First-principles data

Q: What does r²SCAN give for RhSc3B2 [No. 8]?
A: The E_form is -0.77 eV per atom.

Task: estimate the r²SCAN result for AlOs3Tc4 [No. 10].
Answer: average volume per atom 14.1 Å^3/atom

Q: What does r²SCAN give for AuCuGe [No. 194]?
A: The average volume per atom is 17.1 Å^3/atom.

Task: estimate the r²SCAN result for Y3N [No. 164].
Answer: largest atomic magnetic moment 0.44 μ_B, saturation magnetization 0.00 T, spin polarization ratio at the Fermi energy (absolute value) 0.00 % and min(E_non-FM) − EFM -13 meV per magnetic atom